DFT results

Ag8Cu [P-3m1, #164]
functional: SevenNet-l3i5 (machine-learned potential)
compression modulus: 96 GPa

Cu3SbSe4 [I-42m, #121], -0.75% isotropic strain within the (110) plane
functional: DFT-HSE06
electronic DOS in a window of about ±0.2 eV centered on the Fermi energy: 0.058 states/eV per atom

C3H6CrN2O6 [P21/m, #11], -2.25% (001) biaxial strain, out-of-plane dimension fixed
functional: PBEsol0
computed Eg (direct): 3.605 eV

Mn2Ir3Zn [P4/mmm, #123]
functional: OFR2
remark: not the ground state; doubtful: it relaxed to a cell whose proportions differ from the given one's by over 8%
total magnetic moment per atom: 0.9 μB per atom

A15 V3Sn [Pm-3n], -1% biaxial strain in the (111) plane
functional: r²SCAN+SOC
remark: doubtful: the average over energy may be far from the value at the Fermi level itself, and can even change the other way
electronic DOS in a window of about ±0.2 eV centered on the Fermi energy: 1.395 states/eV per atom

Ru, +2.25% shear deformation between [1-100] and [0001]
functional: BEEF-vdW
electronic DOS in a window of about ±0.2 eV centered on the Fermi energy: 0.886 states/eV per atom
⟨vF⟩: 6.048 10⁵ m/s
E(ε) − E(0): 3.984 meV atom⁻¹
τ: 4.060 GPa

CdSn4Te5 [I4/mmm]
functional: DFT-HSE06
computed energy gap: 0.0 eV

HfNi6As [P4/mmm]
functional: DFT-r2SCAN
mean atomic volume: 12 Å3/atom

Be4FeSn [F-43m]
functional: LAK
computed energy gap: 0.7 eV

HfFe2B2 [I4/mmm, #139]
functional: DFT (LDA)
total magnetic moment per atom: 0.0 μB per atom

half-Heusler LiInSi
functional: DFT-HSE06
computed energy gap: 0.5 eV

MnSnGe [I4mm]
functional: WC
electronic DOS in a window of about ±0.2 eV centered on the Fermi energy: 0.504 states/eV per atom
⟨vF⟩: 4.943 10⁵ m/s
spin polarisation of the electronic states near the Fermi level: -3.03 %
highest spin moment of any atom: 2.416 Bohr magnetons